First-principles data

Q: What does r2SCAN molecular dynamics give for the recoil ejection of HfBr from the surface of amorphous HfO2 (6.7 OH per nm²) after substitution of Br for OH at 0.8 per nm² (COM kick to HfBr along the outward normal, 6 Hf-O bonds to slab, group's Hf at depth 2.37 Å from topmost atom, A_cell = 1.19 nm², T = 0 K) (remark: not checked against measurements; a learned potential made the glass)?
A: The estimated asymptotic outward kinetic energy of HfBr(OH)4 for an initial recoil energy of 15.88 eV is 0.69 eV, the estimated asymptotic outward kinetic energy of HfBr(OH)4 for an initial recoil energy of 17.77 eV is 3.18 eV and the estimated asymptotic outward kinetic energy of HfBr(OH)4 for an initial recoil energy of 29.61 eV is 13.58 eV.